At the HSE level, the (110) Ni₅V surface (C2/m, no. 12) (film thickness 9.4 Å) shows a calculated bandgap of 0.00 eV.
At the HSE level, the (10-10) surface of InBiO2 (R-3m) (8.7 Å film) shows a calculated bandgap of 0.00 eV.
At the HSE level, the (001) Sn₄AgSb₅ surface (I4/mmm, no. 139) (film thickness 15.0 Å) shows a calculated bandgap of 0.00 eV.
According to r2SCAN+D3(BJ), the (110) SnCu₈ surface (I4/mmm, no. 139) (film thickness 11.0 Å) has a calculated bandgap of 0.00 eV.
According to HSEsol, the (11-20) surface of Hf4AuGeN2 (P-6m2) (8.0 Å film) has a calculated bandgap of 0.00 eV.
According to DFT-LDA, the (010) surface of KNaTl2O2 (Cm) (7.1 Å film) has a calculated bandgap of 1.50 eV.
At the rMS-RPBEl level, the (010) GaTi₂Si₃ surface (Amm2, no. 38) (film thickness 7.1 Å) shows a calculated bandgap of 0.00 eV.
According to HSE, Si₄CSn₃ (Cm, no. 8) has a calculated bandgap of 0.00 eV.
According to r2SCAN+SOC, the (010) AlInPSb surface (P2₁/m, no. 11) (film thickness 9.9 Å) has a calculated bandgap of 0.00 eV.
According to HSE, H₈N₂ClF (F-43m, no. 216) has a calculated bandgap of 7.09 eV.
At the HSE level, the (100) Rh₃W surface (I4/mmm, no. 139) (film thickness 5.7 Å) shows a calculated bandgap of 0.00 eV.
At the HSE level, a (100) film of PtTi₂ (around 8 angstroms thick, outermost platinum swapped out for copper) shows a calculated bandgap of 0.00 eV.